1. BiGa2Te (space group I4_1/amd, #141): HSE06 hybrid DFT bulk modulus calculated with the HSE06 hybrid functional 54 GPa, HSE06 shear modulus G 24 GPa, HSE06 Young's modulus 62 GPa
2. Ni3P-type Ta3Ge: DFT-LDA mean atomic volume 16.6 Å3/atom
3. zircon-type ZrSiO4, interstitial F atom (F_i): r²SCAN, against HSE06's band edges acceptor ionization energy ΔEA from the valence band edge 2.27 eV
4. HfTiAs (space group Pnma): r2SCAN meta-GGA (remark: the magnetic order is undecided) net magnetic moment μ 0.00 Bohr magnetons per atom
5. ThSi2-type yttrium disilicide(105) surface (space group I4_1/amd, #141): RPBE adsorption energy of intact N2 (RPBE) -0.17 eV
6. ordered Hf0.5Zr2.5C2 (space group C2/m, #12): r2SCAN meta-GGA bulk modulus K 164 GPa
7. franklinite (zinc ferrite), neutral O monovacancy (V_O): r²SCAN+U total magnetic moment change ΔM upon vacancy formation 2 Bohr magnetons
8. YThIr2 (space group Amm2), (001) surface: r2SCAN meta-GGA ΔE_ads(H2O) at the r²SCAN level -0.93 eV, ΔE_ads(NH3) at the r²SCAN level -0.93 eV, adsorption energy of H2O relative to that of NH3 at the r²SCAN level -0.006 eV